PET-MAD-S 1.6 (machine-learned potential) run on V4Ru4Ir5 in I4/m, (101) surface, 10.5 Å film finished: specific surface energy = 3.22 J/m²
DFT-r2SCAN run on Co2Ge3O8 in C2/m, (100) surface, 9.5 Å film (remark: doubtful: the cells may be in different spin or electronic states, so their differences needn't come from the stated change) finished: specific surface energy = 0.71 J/m²
r2SCAN+SOC run on TiTa₂Mo₅ in I4/mmm, no. 139, neutral Ti antisite on the Mo site (TiMo) (next to 8 Mo), relative to the pure elements, supercell of 32 atoms finished: formation enthalpy = 0.14 eV
DFT-HSE06 run on ordered Hf₀.₅Ti₀.₅NiSi in R3m, no. 160, (11-20) facet, 9.9-Å-thick slab finished: computed minimum vertical band gap = 0.210 eV
DFT-PBEsol run on Mg₂Ga in P6₃/mmc, no. 194, (10-11) facet, 10.6-Å-thick slab finished: specific surface energy = 0.68 J/m²
DFT-r2SCAN run on V5Se4 in I4/m, Lu substituting for V (12-fold site), 1 in 15 finished: cell parameter a = 9.414 Å, lattice parameter c = 3.328 Å, average bond length at the dopant site (12 nearest neighbors) = 2.780 Å, ΔV/V (per-atom volumes) = 2.830 %
rSCAN run on ordered In₀.₅Al₀.₅P₀.₂₅As₀.₇₅ in Cmm2, no. 35 finished: directionally averaged hole effective mass (harmonic mean) = 0.200 m₀
DFT-HSE06 run on La₂SbSe in R-3m, no. 166, (11-20) facet, 4.4-Å-thick slab (remark: doubtful: it includes the strain energy of another functional's geometry) finished: specific surface energy = 0.84 J/m²